Crystal	Space group	Case	Functional	Remark	Result
Ni5OF8	P-1	(10-2) slab, slab: large	the study of adsorption in HSE06 (starting from r2SCAN's structures)	-	adsorption energy of CO by HSE06 -0.86 eV
Ga23Sn6IrO48	P1	-	r2SCANh	-	energy of formation -1.98 eV/atom
AcNbO4	I41/a	(112) slab	r2SCAN+rVV10	-	surface energy 1.14 J/m2
ScTe2	Immm	-	r2SCAN+rVV10	-	density 6.15 g/cm³; energy above competing phases 56 meV/atom; cohesive energy 4.22 eV/atom; states at Fermi level 0.28 per eV per atom
RbSc21Se30	C2/m	-	r²SCAN	-	bulk modulus 26 GPa
Dy3(SeO3)4F	P63mc	(10-10) surface	r²SCAN	-	surface energy 0.49 J/m2
TiCoCu2	Pmmn	-	r²SCAN	-	volume 12.1 Å³/atom
Hf3Ti3N5	C2/m	(101) slab	r²SCAN	-	work function 2.57 eV
HfTa16B4C15	P-3m1	-	r²SCAN	-	shear modulus 230 GPa; Young's modulus 559 GPa
V4Si2C	Pbam	-	r²SCAN	-	density 5.28 g/cm³; energy above competing phases 97 meV/atom; cohesive energy 5.67 eV/atom; states at Fermi level 0.57 per eV per atom
BiTa8Nb7O40	Cm	(010) surface	r²SCAN	-	surface energy 1.15 J/m2
MnGa4Al	I4/mcm	(110) slab	RPBE	-	adsorption energy of N by RPBE -0.10 eV
MgZr3N4	Pm-3m	wavelength: 633, thickness: 10	r2SCAN, from the optical spectrum	-	plasma energy of the free electrons 6.32 eV
Th5N4H8	R-3m	-	HSE06	-	calculated band gap 0.49 eV
Rh3Pt4As8P6	P21/c	(100) slab	r²SCAN	-	adsorption energy of H by r2SCAN -0.37 eV; adsorption energy of S by r2SCAN -0.27 eV; adsorption energy of H less that of S by r2SCAN -0.10 eV
KYGeS3	Pnma	-	r2SCAN+rVV10	-	mean surface energy of the equilibrium shape 0.41 J/m²; share of the equilibrium shape on its main form of face 37 %; flatness of the equilibrium shape 1.38; elongation of the equilibrium shape 1.29; sphericity of the equilibrium shape 0.87; formation energy of a 5 nm particle -1.446 eV per atom
Y2Ir2O7	Fd-3m	(110) surface	r²SCAN	-	surface energy 1.68 J/m2
Ta2MnAl3	P63/mmc	(10-10) slab	r²SCAN	-	work function 4.24 eV
KNa2AuO2	Ibam	(001) slab	r²SCAN	-	ionization energy 2.59 eV
LiMg3V3O7	R3	-	r²SCAN	-	density 4.42 g/cm³; energy above competing phases 9 meV/atom; cohesive energy 5.55 eV/atom
TlHoW2O8	C2/c	-	HSE06	4f levels left out	calculated least direct gap 4.14 eV; calculated band gap with spin-orbit coupling 3.99 eV
NaAgGa2O4	P21	(001) surface	r²SCAN	-	surface energy 1.09 J/m2
ZrCo2Si2	I4/mmm	(001) slab	r²SCAN	on the Zr side of (001), with the saddle 0.04 eV below the gas	barrier to splitting gaseous H2 in r2SCAN 0 eV
GeB2O4	R-3	-	HSE06	-	calculated band gap 4.40 eV